Computed values

Q: What does r²SCAN+rVV10 give for the reaction [C4H12NSi]* + Ru(acac)2(CO)2 → [C4H12NSi]Ru(acac)2(CO)* + CO (Ru(acac)2(CO)2 = bis(acetylacetonato)dicarbonylruthenium) at a full inhibitor layer of bis(dimethylamino)dimethylsilane (bound by SiMe2(NMe2)2 + H* → SiC4H12N* + C2H7N; 2.1 per nm²), less one molecule per cell, on amorphous SiO2 with 4.1 OH per nm² (1.45 nm² cell) (remark: one patch of a glass that a learned potential made; the reference layer relaxed to a lower form; the slab has a lower form)?
A: The Bader charge of the reacting N atom at the transition state is -1.39 e, the Bader charge of the reacting Ru atom at the transition state is 1.34 e and the Bader charge of the reacting C atom at the transition state is 1.16 e.

Q: What does r²SCAN+rVV10 give for the reaction [C6H5N]H* + MoO2Cl2 → [C6H5N]MoO2Cl* + HCl at a full inhibitor layer of aniline (bound by aniline → C6H6N* + ½ H2; 2.6 per nm²) on Mo(110) (clean surface) (lateral cell area: 1.54 nm²)?
A: The Bader charge of the reacting N atom at the transition state is -1.25 e, the Bader charge of the reacting H atom at the transition state is 0.38 e, the Bader charge of the reacting Mo atom at the transition state is 2.44 e and the Bader charge of the reacting Cl atom at the transition state is -0.50 e.

Task: estimate the r²SCAN+rVV10 result for the reaction aniline → NHPh* + H* (dissociative adsorption) on clean (0001) surface of Ru (1.01 nm² slab cell).
Answer: Bader charge of the reacting N atom at the transition state -1.12 e and Bader charge of the reacting H atom at the transition state 0.10 e

Task: estimate the r²SCAN+rVV10 result for the reaction Ru(chd)(CO)3 → Ru(chd)(CO)2* + CO (Ru(chd)(CO)3 = tricarbonyl(1,3-cyclohexadiene)ruthenium) on a-Si$_{3}$N$_{4}$ with 4.3 NH$_{2}$/nm² and 4.3 NH/nm² (lateral cell area: 1.16 nm²) (remark: one patch of a glass that a learned potential made; the slab has a lower form).
Answer: Bader charge of the reacting N atom at the transition state -1.54 e, Bader charge of the reacting Ru atom at the transition state 0.83 e and Bader charge of the reacting C atom at the transition state 1.08 e